Simulation summary

| Compound | Case | Method | Remark | hop distance over the barrier [angstrom] | Largest net atomic displacement in the glass network on barrier crossing [angstrom] | ΔE‡ for that one hop from the shallower to the deeper site (coarser settings) [eV] | E_m of that single hop from its lower-energy site (coarser settings) [eV] |
|---|---|---|---|---|---|---|---|
| Zr2Al2O7 (amorphous) | one Ar atom, at one cell's bottleneck, in a ring of 4 Al, 1 Zr and 5 O atoms, centred 1.76 Å from the nearest atom of the undisturbed glass, closest contact Ar to O 2.34 Å | r²SCAN+rVV10 | a learned potential made the glass; bonds of the glass change; a lower path may be missing | 6.3 | 0.7 | 2.47 | 3.47 |
| amorphous CaMgSi2O6 | one triplet O2 molecule, at one cell's bottleneck, in a ring of 2 Ca, 1 Mg, 3 Si and 6 O atoms, centred 1.74 Å from the nearest atom of the undisturbed glass, closest contact O to O 2.30 Å | r²SCAN+rVV10 | a learned potential made the glass; bonds of the glass change; the search can miss sites where the gas takes an electron or reacts; a lower path may be missing | 3.1 | 1.5 | 0.03 | 2.17 |
| amorphous MgAl2O4 | one N2 molecule, at one cell's bottleneck, in a ring of 3 Al, 3 Mg and 6 O atoms, centred 1.55 Å from the nearest atom of the undisturbed glass, closest contact N to Mg 2.11 Å | r²SCAN+rVV10 | a learned potential made the glass; bonds of the glass change; a lower path may be missing | 3.8 | 0.9 | 1.81 | 2.19 |
| amorphous Si2N2O | one N2 molecule, at one cell's bottleneck, in a ring of 7 Si, 5 N and 2 O atoms, centred 1.54 Å from the nearest atom of the undisturbed glass, closest contact N to O 2.27 Å | r²SCAN+rVV10 | a learned potential made the glass; for the intact gas, which may also react with the glass | 4.5 | 0.3 | 1.75 | 3.75 |
| GeO2 (amorphous) | one NH3 molecule, at one supercell's bottleneck, with a closest H–O contact of 2.24 Å and its centre 2.81 Å from the nearest atom of the empty host | r²SCAN+rVV10 | a learned potential made the glass; one of the path's saddles is unconfirmed, so the barrier may be too low; a lower path may be missing | 2.2 | 0.8 | 0.56 | 0.68 |
| LaAlO3 (amorphous) | one He atom, at one cell's bottleneck, in a ring of 2 Al, 2 La and 4 O atoms, centred 1.79 Å from the nearest atom of the undisturbed glass, closest contact He to O 2.08 Å | r²SCAN+rVV10 | a learned potential made the glass | 6.0 | 0.2 | 0.50 | 0.89 |
| amorphous Si44O66 (SiOₓ, x = 1.5) | one NH3 molecule, at one supercell's bottleneck, with a closest H–O contact of 2.32 Å and its centre 2.77 Å from the nearest atom of the empty host | r²SCAN+rVV10 | the glass is a bond-switching model; for the intact gas, which may also react with the glass; the gas only turns or shifts at the saddle; one of the path's saddles is unconfirmed, so the barrier may be too low | 0.0 | 0.0 | 0.42 | 0.42 |
| amorphous ZrSiO4 | one Kr atom, at one cell's bottleneck, in a ring of 3 Zr, 2 Si and 5 O atoms, centred 2.14 Å from the nearest atom of the undisturbed glass, closest contact Kr to O 2.56 Å | r²SCAN+rVV10 | a learned potential made the glass; bonds of the glass change | 5.2 | 1.0 | 1.57 | 2.67 |
| amorphous TiSi2O6 | one NO molecule, at one cell's bottleneck, in a ring of 3 Ti, 3 Si and 6 O atoms, centred 2.16 Å from the nearest atom of the undisturbed glass, closest contact N to O 2.32 Å | r²SCAN+rVV10 | a learned potential made the glass; the search can miss sites where the gas takes an electron or reacts | 6.7 | 0.1 | 0.83 | 1.05 |
| hydrogenated amorphous silicon, with 10% H (modelled as H12Si108) | one Xe atom, at one cell's bottleneck, in a ring of 12 Si atoms, centred 2.44 Å from the nearest atom of the undisturbed glass, closest contact Xe to Si 2.78 Å | r²SCAN+rVV10 | a learned potential made the glass; one of the path's saddles is unconfirmed, so the barrier may be too low; a lower path may be missing | 4.7 | 0.7 | 1.03 | 1.96 |
| MgSiO3 (amorphous) | one triplet O2 molecule, at one cell's bottleneck, in a ring of 2 Mg, 4 Si and 6 O atoms, centred 2 Å from the nearest atom of the undisturbed glass, closest contact O to O 2.31 Å | r²SCAN+rVV10 | a learned potential made the glass; bonds of the glass change; the search can miss sites where the gas takes an electron or reacts; a lower path may be missing | 1.4 | 0.3 | 0.00 | 0.45 |